Simulation summary

## Ga2AgRhSc4 (space group #166)
DFT-r2SCAN results
11 component of the elastic stiffness tensor in Voigt notation: 164 GPa
12 component of the elastic stiffness tensor in Voigt notation: 75.3 GPa
13 component of the elastic stiffness tensor in Voigt notation: 58.9 GPa
33 component of the elastic stiffness tensor in Voigt notation: 186 GPa
44 component of the elastic stiffness tensor in Voigt notation: 27.2 GPa
14 component of the elastic stiffness tensor in Voigt notation: -16.3 GPa

## Cs2MnSO4F3 (space group #14)
r2SCAN+U results
11 component of the elastic stiffness tensor in Voigt notation: 58.0 GPa
12 component of the elastic stiffness tensor in Voigt notation: 16.6 GPa
13 component of the elastic stiffness tensor in Voigt notation: 17.1 GPa
22 component of the elastic stiffness tensor in Voigt notation: 41.9 GPa
23 component of the elastic stiffness tensor in Voigt notation: 24.5 GPa
33 component of the elastic stiffness tensor in Voigt notation: 47.1 GPa

## Rh3Ni3Fe2 (space group #47)
DFT-r2SCAN results
11 component of the elastic stiffness tensor in Voigt notation: 305 GPa
12 component of the elastic stiffness tensor in Voigt notation: 157 GPa
13 component of the elastic stiffness tensor in Voigt notation: 197 GPa
22 component of the elastic stiffness tensor in Voigt notation: 311 GPa
23 component of the elastic stiffness tensor in Voigt notation: 183 GPa
33 component of the elastic stiffness tensor in Voigt notation: 287 GPa

## In4Y2La5 (space group #10)
DFT-r2SCAN results
44 component of the elastic stiffness tensor in Voigt notation: 18.0 GPa
55 component of the elastic stiffness tensor in Voigt notation: 21.0 GPa
66 component of the elastic stiffness tensor in Voigt notation: 25.0 GPa
15 component of the elastic stiffness tensor in Voigt notation: 2.9 GPa
25 component of the elastic stiffness tensor in Voigt notation: 2.4 GPa
35 component of the elastic stiffness tensor in Voigt notation: 4.0 GPa

## Fe2La2B2C (space group #12)
DFT-r2SCAN results
11 component of the elastic stiffness tensor in Voigt notation: 216 GPa
12 component of the elastic stiffness tensor in Voigt notation: 55.4 GPa
13 component of the elastic stiffness tensor in Voigt notation: 52.4 GPa
22 component of the elastic stiffness tensor in Voigt notation: 198 GPa
23 component of the elastic stiffness tensor in Voigt notation: 52.8 GPa
33 component of the elastic stiffness tensor in Voigt notation: 139 GPa

## FeMnSi2 (space group #123)
DFT-r2SCAN results
11 component of the elastic stiffness tensor in Voigt notation: 374 GPa
12 component of the elastic stiffness tensor in Voigt notation: 139 GPa
13 component of the elastic stiffness tensor in Voigt notation: 181 GPa
33 component of the elastic stiffness tensor in Voigt notation: 432 GPa
44 component of the elastic stiffness tensor in Voigt notation: 114 GPa
66 component of the elastic stiffness tensor in Voigt notation: 125 GPa

## Al2Sr2SiO7 (space group #4)
DFT-r2SCAN results
44 component of the elastic stiffness tensor in Voigt notation: 72.8 GPa
55 component of the elastic stiffness tensor in Voigt notation: 47.7 GPa
66 component of the elastic stiffness tensor in Voigt notation: 46.7 GPa
15 component of the elastic stiffness tensor in Voigt notation: -0.5 GPa
25 component of the elastic stiffness tensor in Voigt notation: -1.6 GPa
35 component of the elastic stiffness tensor in Voigt notation: 1.5 GPa

## Al4Pd5Nb (space group #123)
DFT-r2SCAN results
11 component of the elastic stiffness tensor in Voigt notation: 236 GPa
12 component of the elastic stiffness tensor in Voigt notation: 139 GPa
13 component of the elastic stiffness tensor in Voigt notation: 161 GPa
33 component of the elastic stiffness tensor in Voigt notation: 215 GPa
44 component of the elastic stiffness tensor in Voigt notation: 102 GPa
66 component of the elastic stiffness tensor in Voigt notation: 79.2 GPa

## lanthanum yttrium sulfide (LaYS3) (space group #62)
r2SCAN+rVV10 results
44 component of the elastic stiffness tensor in Voigt notation: 19.5 GPa
55 component of the elastic stiffness tensor in Voigt notation: 38.1 GPa
66 component of the elastic stiffness tensor in Voigt notation: 37.9 GPa

## Ta2Pr2O7Cl2 (space group #12)
DFT-r2SCAN results
46 component of the elastic stiffness tensor in Voigt notation: 2.8 GPa

## AuNb2Hf (space group #99)
DFT-r2SCAN results
11 component of the elastic stiffness tensor in Voigt notation: 221 GPa
12 component of the elastic stiffness tensor in Voigt notation: 144 GPa
13 component of the elastic stiffness tensor in Voigt notation: 124 GPa
33 component of the elastic stiffness tensor in Voigt notation: 221 GPa
44 component of the elastic stiffness tensor in Voigt notation: 48.4 GPa
66 component of the elastic stiffness tensor in Voigt notation: 55.0 GPa

## Al2NdGe2 (space group #164)
DFT-r2SCAN results
11 component of the elastic stiffness tensor in Voigt notation: 121 GPa
12 component of the elastic stiffness tensor in Voigt notation: 46.0 GPa
13 component of the elastic stiffness tensor in Voigt notation: 55.7 GPa
33 component of the elastic stiffness tensor in Voigt notation: 131 GPa
44 component of the elastic stiffness tensor in Voigt notation: 54.8 GPa
14 component of the elastic stiffness tensor in Voigt notation: 18.8 GPa